Simulation summary

| Compound | System | Functional | Remark | Result |
|---|---|---|---|---|
| bare Al(111) | ordered monolayer of the alcohol C10H5F17O (R-OH → RO* + ½ H2, R = 1H,1H,2H,2H-perfluorodecyl), 2.42 molecules per nm², 1 per cell | optB88-vdW on rev-vdW-DF2 geometries | not checked against measurements; a thicker slab binds a little more weakly | reaction energy per molecule (from the uncoated surface and the gas, negative if favourable) -2.36 eV |
| unmodified tungsten (110) | ordered monolayer of the carboxylic acid C7H5F9O2 (R-COOH → RCOO* + ½ H2, R = 1H,1H,2H,2H-perfluorohexyl), 2.83 molecules per nm², 1 per cell | rev-vdW-DF2 | not checked against measurements; a carboxylate has bent over, and binds through its carbon too | reaction energy per molecule (from the uncoated surface and the gas, negative if favourable) -2.56 eV; reaction energy per area (from the uncoated surface and the gas, negative if favourable) -7.3 eV/nm² |
| bare NiAl(110) surface | ordered monolayer of the thiol C6H5F9S (R-SH → RS* + ½ H2, R = 1H,1H,2H,2H-perfluorohexyl), 2.47 molecules per nm², 2 per cell | rev-vdW-DF2 | not checked against measurements | reaction energy per molecule (from the uncoated surface and the gas, negative if favourable) -1.52 eV; reaction energy per area (from the uncoated surface and the gas, negative if favourable) -3.8 eV/nm²; work function of the uncoated surface 4.89 eV |
| bare RuAl(110) surface | ordered monolayer of the alkyne C14H26 (R-C≡CH → RCC* + ½ H2, R = dodecyl), 5.32 molecules per nm², 2 per cell | rev-vdW-DF2 | not checked against measurements; r2SCAN+rVV10's magnetism here may be an artefact | reaction energy per molecule (from the uncoated surface and the gas, negative if favourable) -2.93 eV; reaction energy per area (from the uncoated surface and the gas, negative if favourable) -15.6 eV/nm²; work function of the uncoated surface 4.94 eV |
| uncoated W₂N(001) in the tetragonal β-Mo₂N structure type | ordered monolayer of the thiol C12H26S (R-SH → RS* + ½ H2, R = dodecyl), 5.46 molecules per nm², 1 per cell | r2SCAN+rVV10 on rev-vdW-DF2 geometries | not checked against measurements; the uncoated surface has a lower, rebuilt form | reaction energy per molecule (from the uncoated surface and the gas, negative if favourable) -3.35 eV |
| bare Pd(111) | ordered monolayer of the carboxylic acid C5H10O2 (R-COOH → RCOO* + ½ H2, R = butyl), 4.36 molecules per nm², 2 per cell | BEEF-vdW on rev-vdW-DF2 geometries | not checked against measurements; r2SCAN+rVV10's magnetism here may be an artefact | reaction energy per molecule (from the uncoated surface and the gas, negative if favourable) -0.20 eV; work function of the uncoated surface 5.47 eV |
| bare GaN(101̄0) surface | ordered monolayer of the phosphonic acid C2H7O3P (R-PO(OH)2 → RPO3H* + H*, R = ethyl, H* on a surface anion), 3.04 molecules per nm², 1 per cell | r2SCAN+rVV10 on rev-vdW-DF2 geometries | not checked against measurements; protons moved, so the layer isn't quite the equation's product | reaction energy per molecule (from the uncoated surface and the gas, negative if favourable) -5.77 eV |
| unmodified tantalum (110) | ordered monolayer of the amine C4H11N (R-NH2 → RNH2*, R = butyl), 5.21 molecules per nm², 2 per cell | r2SCAN+rVV10 on rev-vdW-DF2 geometries | not checked against measurements | reaction energy per molecule (from the uncoated surface and the gas, negative if favourable) -1.25 eV; work function of the uncoated surface 5.00 eV |
| unpassivated (110) face of rutile-structured TiO₂ | ordered monolayer of the thiol C11H24S (R-SH → RS* + H*, R = undecyl, H* on a surface anion), 5.23 molecules per nm², 2 per cell | rev-vdW-DF2 | not checked against measurements; sensitive to the slab's thickness; not every molecule is bonded to the surface; protons moved, so the layer isn't quite the equation's product | reaction energy per molecule (from the uncoated surface and the gas, negative if favourable) -1.47 eV; reaction energy per area (from the uncoated surface and the gas, negative if favourable) -7.7 eV/nm² |
| bare Ag(111) | ordered monolayer of the phosphonic acid C18H39O3P (R-PO(OH)2 → RPO3* + H2, R = octadecyl), 3.97 molecules per nm², 2 per cell | rev-vdW-DF2 | not checked against measurements | reaction energy per molecule (from the uncoated surface and the gas, negative if favourable) -1.10 eV; reaction energy per area (from the uncoated surface and the gas, negative if favourable) -4.4 eV/nm²; work function of the uncoated surface 4.80 eV |
| bare m-HfO₂(1̄11) surface | ordered monolayer of the carboxylic acid C7HF5O2 (R-COOH → RCOO* + H*, R = pentafluorophenyl, H* on a surface anion), 3.44 molecules per nm², 3 per cell | optB88-vdW on rev-vdW-DF2 geometries | not checked against measurements | reaction energy per molecule (from the uncoated surface and the gas, negative if favourable) -3.07 eV |
| clean (11̄02) facet of α-phase Al₂O₃ | ordered monolayer of the carboxylic acid C19H38O2 (R-COOH → RCOO* + H*, R = octadecyl, H* on a surface anion), 4.11 molecules per nm², 1 per cell | r2SCAN+rVV10 on rev-vdW-DF2 geometries | not checked against measurements | reaction energy per molecule (from the uncoated surface and the gas, negative if favourable) -4.78 eV |